Computed values

At the DFT (r2SCAN) level, Tm₃Co₂Si₃ (space group Cmcm) (remark: 4f moments left out) shows a net magnetic moment μ of 0.00 μ_B/atom.

At the DFT (r2SCAN) level, a (0001)-oriented surface of Li₂HfN₂ (space group P3̄m1) shows a γ_surf of 0.52 J/m2.